r2SCAN+rVV10 gives TiSr₂K₄As₄ (Cc, No. 9) an occupation n_4p per As atom of 4.6 and a barycentre of the filled part of the As 4p band referenced to the valence band edge Ev of -0.98 eV.
r2SCAN predicts that Ga₃Zn₃Zr₂ (Pmmm, No. 47) has an occupation n_4d per Zr atom of 3.7, a Zr 4d-band center vs. EF (occupied states) of -2.20 eV, an occupation n_3d per Zn atom of 9.9, a Zn 3d-band center vs. EF (occupied states) of -7.52 eV, an occupation n_4s per Ga atom of 1.2 and a Ga 4s-band center vs. EF (occupied states) of -6.71 eV.
r2SCAN+rVV10 predicts that BiZnBa₂P (P2₁/m, No. 11) has an occupation n_6p per Bi atom of 4.7, a barycentre of the filled part of the Bi 6p band referenced to the valence band edge Ev of -1.71 eV, an occupation n_3p per P atom of 4.9 and a barycentre of the filled part of the P 3p band referenced to the valence band edge Ev of -1.66 eV.
r2SCAN gives Y2Cu3AuGa4 (P-4m2) an occupation n_4d per Y atom of 2.1, an Y 4d-band center vs. EF (occupied states) of -2.33 eV, an occupation n_3d per Cu atom of 9.7, a Cu 3d-band center vs. EF (occupied states) of -3.42 eV, an occupation n_5d per Au atom of 9.5 and an Au 5d-band center vs. EF (occupied states) of -5.33 eV.
r2SCAN+rVV10 predicts that GeSbS (Pnna, No. 52) has an occupation n_4s per Ge atom of 1.3, a barycentre of the filled part of the Ge 4s band referenced to the valence band edge Ev of -8.92 eV, an occupation n_4p per Ge atom of 2.4, an occupation n_5s per Sb atom of 1.7, a barycentre of the filled part of the Sb 5s band referenced to the valence band edge Ev of -8.28 eV and an occupation n_5p per Sb atom of 3.1.
r2SCAN gives Zn₃IrNi₂La₃ (P6̄2m, No. 189) an occupation n_5d per Ir atom of 8.4, an Ir 5d-band center vs. EF (occupied states) of -2.35 eV, an occupation n_3d per Zn atom of 9.9 and a Zn 3d-band center vs. EF (occupied states) of -7.19 eV.
r2SCAN gives SnCs₂P₄O₁₃ (P1̄, No. 2) an occupation n_3p per P atom of 1.1, a barycentre of the filled part of the P 3p band referenced to the valence band edge Ev of -5.41 eV, an occupation n_2p per O atom of 5.0 and a barycentre of the filled part of the O 2p band referenced to the valence band edge Ev of -2.77 eV.
r2SCAN predicts that Ga₄Ir₃NiSr₂ (P4̄m2, No. 115) has an occupation n_4p per Ga atom of 2.2 and a Ga 4p-band center vs. EF (occupied states) of -3.23 eV.
r2SCAN+rVV10 predicts that C7H9Br4NTi (Aea2) has an occupation n_2p per N atom of 3.6, a barycentre of the filled part of the N 2p band referenced to the valence band edge Ev of -4.39 eV, an occupation n_1s per H atom of 0.7, a barycentre of the filled part of the H 1s band referenced to the valence band edge Ev of -4.79 eV, an occupation n_3d per Ti atom of 2.3 and a barycentre of the filled part of the Ti 3d band referenced to the valence band edge Ev of -1.98 eV.
r2SCAN predicts that NaSbO₂F₂ (P2₁/c, No. 14) has an occupation n_5s per Sb atom of 0.7, a barycentre of the filled part of the Sb 5s band referenced to the valence band edge Ev of -7.96 eV, an occupation n_5p per Sb atom of 1.0, a barycentre of the filled part of the Sb 5p band referenced to the valence band edge Ev of -4.46 eV, an occupation n_2p per O atom of 5.1 and a barycentre of the filled part of the O 2p band referenced to the valence band edge Ev of -1.66 eV.
r2SCAN+U gives Cu₅SnO₁₀B₂ (P2₁/c, No. 14) an occupation n_3d per Cu atom of 9.2, a barycentre of the filled part of the Cu 3d band referenced to the valence band edge Ev of -3.46 eV, an occupation n_5s per Sn atom of 0.6, a barycentre of the filled part of the Sn 5s band referenced to the valence band edge Ev of -7.08 eV, an occupation n_5p per Sn atom of 0.9 and a barycentre of the filled part of the Sn 5p band referenced to the valence band edge Ev of -4.95 eV.
r2SCAN predicts that GaLiRb₂F₆ (R3̄m, No. 166) has an occupation n_4p per Rb atom of 6.0, a barycentre of the filled part of the Rb 4p band referenced to the valence band edge Ev of -6.36 eV, an occupation n_4s per Ga atom of 0.4, a barycentre of the filled part of the Ga 4s band referenced to the valence band edge Ev of -4.43 eV, an occupation n_4p per Ga atom of 0.6 and a barycentre of the filled part of the Ga 4p band referenced to the valence band edge Ev of -2.59 eV.
r2SCAN+rVV10 gives AuLaSrSe₃ (Pnma, No. 62) an occupation n_5d per La atom of 1.9, an occupation n_4f per La atom of 0.2, a barycentre of the filled part of the La 4f band referenced to the valence band edge Ev of -1.27 eV, an occupation n_5d per Au atom of 9.6, a barycentre of the filled part of the Au 5d band referenced to the valence band edge Ev of -3.70 eV and an occupation n_4p per Se atom of 4.9.
r2SCAN+U gives CsCeC₂O₆ (C2/c, No. 15) an occupation n_2p per C atom of 1.4, a barycentre of the filled part of the C 2p band referenced to the valence band edge Ev of -7.83 eV, an occupation n_2p per O atom of 4.7 and a barycentre of the filled part of the O 2p band referenced to the valence band edge Ev of -4.94 eV.
r2SCAN predicts that Zr3Ti3Ge2Si (P-62m) has an occupation n_4p per Ge atom of 3.2, a Ge 4p-band center vs. EF (occupied states) of -2.60 eV, an occupation n_3p per Si atom of 3.1 and a Si 3p-band center vs. EF (occupied states) of -2.85 eV.
r2SCAN gives Ir₄Y₃P₄ (Immm, No. 71) an occupation n_4d per Y atom of 2.1, an Y 4d-band center vs. EF (occupied states) of -3.31 eV, an occupation n_5d per Ir atom of 8.0, an Ir 5d-band center vs. EF (occupied states) of -3.58 eV, an occupation n_3p per P atom of 3.6 and a P 3p-band center vs. EF (occupied states) of -5.19 eV.